DFT results

DFT-LDA predicts that KU2S6 in Immm has a calculated electronic band gap of 0.00 eV.

GAM gives PdB2SiO6 in R-3, no. 148 a calculated electronic band gap of 0.00 eV.

HSE06+D3 gives C2H12N12O4 in C2/c, no. 15 (at a pressure of 4 GPa) a calculated electronic band gap of 3.20 eV.

r²SCAN0 predicts that HfSn3S6Se2 in P3m1, no. 156 has a calculated electronic band gap of 2.06 eV.